DFT results

With r²SCAN, we obtain for rhombohedral ScAu4Al3 [R-3m] a width of the photon-energy range with hyperbolic dispersion of 0.00 eV and a mean interband ε″ (800–2500 nm) of 46. Calculations on cubic LiTaIrGa [F-43m] with r²SCAN yield an electron effective mass for density of states calculations of 0.84 m_0, an electron effective density of states (Nc) at 300 K of 1.9e+19 cm^-3, an energy separation to the next conduction band of 0.86 eV, an effective hole mass of 0.36 m_0, a m_h* (DOS) of 1.2 m_0 and a N_V (300 K) of 3.2e+19 cm^-3. Calculations on Mg2Zn3Al2 [C2/m] with r²SCAN yield an interband imaginary permittivity ε″ at 3 eV of 6.8 and an interband imaginary permittivity ε″ at 5 eV of 1.3. With r²SCAN, we obtain for orthorhombic Ti4Mo3Pt [Pmmm] a mean Bader effective charge Q_B of Ti of 1.20 e, a mean Bader effective charge Q_B of Mo of -0.98 e and a mean Bader effective charge Q_B of Pt of -1.87 e. With r²SCAN, we obtain for hexagonal Ti6AuAs2 [P-62m] an atomic volume of 17 Å³/atom. With r2SCAN+U, we obtain for trigonal PbCoOsO6 [P312] a K/G of 1.96, a longitudinal sound velocity v_L of 4.57 km s⁻¹, a v_t of 2.52 km s⁻¹, an average sound velocity of 2.81 km s⁻¹, a θ_D of 358 K and a minimum lattice thermal conductivity κ_min of 0.98 W/m·K. Calculations on trigonal Mn5Se8 [P-3m1] with r²SCAN yield an elastic shear modulus of 23.8 GPa, an elastic modulus of 59.1 GPa, a Poisson ratio of 0.24, a crystal density of 5.34 g/cc, a bulk modulus under hydrostatic loading of 35.7 GPa and a universal elastic anisotropy index of 0.64. Calculations on monoclinic AgAu4 [C2/m] with r²SCAN yield a bare plasma frequency ω_pl of 8.19 eV, a r.m.s. Fermi speed of 13.0 ×10⁵ m/s, a ρλ of 9.74 ×10⁻¹⁶ Ω m², a smallest principal plasma frequency of 7.84 eV, a max. plasma freq. of 8.45 eV and a best-axis ρλ of 8.98 ×10⁻¹⁶ Ω m². Calculations on Ba2ZnSn [Fm-3m] with r²SCAN yield a 5p-projected electron count per Sn site in the occupied bands of 4.2 and an occupied Sn 5p band center relative to the Fermi level of -1.16 eV. Calculations on Zr3MoCo8 [R3m] with r²SCAN yield a d_NN(Co–Co) of 2.42 angstrom, a nearest-neighbour bond length d(Zr–Co) of 2.76 angstrom and a nearest-neighbour bond length d(Mo–Co) of 2.81 angstrom. With r²SCAN, we obtain for monoclinic Pt7In3 [C2/m] a C46 of -11.6 GPa. With r²SCAN, we obtain for hexagonal Ca2Mg2GeSi [P-6m2] a L* of 81, a redness (a*) of -1, a CIE 1976 b* coordinate of 6 and a CIELAB chroma C* of 6. With r²SCAN, we obtain for monoclinic Pd8Cu2Bi [C2/m] a C11 of 234 GPa, a C12 of 144 GPa, a C13 of 115 GPa, a C22 of 202 GPa, a C23 of 141 GPa and a C33 of 236 GPa. Calculations on PaUS4 [I41/amd] with r²SCAN yield a worst-axis ρ_0λ of 234 ×10⁻¹⁶ Ω m² and a current spin polarization of 100 %. With r²SCAN, we obtain for ThRh [Cmcm] an average Bader volume per Th atom of 22.6 Å^3 and an average Bader volume per Rh atom of 23.8 Å^3. Calculations on BaLa3Mn4O12 [Im-3m] with r2SCAN+U yield an ε_1 at 633 nm of 0.53 and an imaginary relative permittivity (2nk) at 633 nm of 3.5. Calculations on monoclinic CrPSeS3 [C2/m] with r2SCAN+rVV10 yield an average Bader volume per Cr atom of 10.1 Å^3, an average Bader volume per P atom of 11.2 Å^3, an average Bader volume per Se atom of 27.6 Å^3 and an average Bader volume per S atom of 26.3 Å^3. With r²SCAN, we obtain for tetragonal Sr2MgRh3Zn4 [P-4m2] a mean Bader effective charge Q_B of Sr of 1.36 e, a mean Bader effective charge Q_B of Mg of 1.47 e, a mean Bader effective charge Q_B of Rh of -1.15 e and a mean Bader effective charge Q_B of Zn of -0.19 e. With r2SCAN+rVV10, we obtain for orthorhombic FrAgS [Cmcm] an energy separation between the two highest valence bands of 0.66 eV. With r²SCAN, we obtain for hexagonal TiMnB [P-62m] a mean interband ε″ (800–2500 nm) of 32. With r2SCAN+rVV10, we obtain for orthorhombic CsPbAlSe3 [Cmcm] a heat of formation of -1.1 eV per atom. With r²SCAN, we obtain for Sr2MgSnO5 [Cmc21] an EFG tensor eigenvalue V_zz for Mg of 3.02 ×10²¹ V/m², a Mg quadrupolar asymmetry parameter η_Q of 0.51, a Mg quadrupolar coupling magnitude of 14.5 MHz, a position of the highest-frequency peak in the magnesium NQR spectrum of 4.17 MHz, an EFG tensor eigenvalue V_zz for Sn of 11.4 ×10²¹ V/m² and a Sn quadrupolar asymmetry parameter η_Q of 0.94. With r2SCAN+rVV10, we obtain for monoclinic Sn5Ge3Br16 [Cm] an E above hull of 46 meV atom⁻¹, a cohesive energy of 2.90 eV per atom, a crystal density of 4.30 g/cc and a ΔE_f with SOC of -0.677 eV per atom. With r²SCAN, we obtain for DyNiSn [P-62m] a position of the reflectivity dip of 480 nm and a reflectance at the dip of 43 %.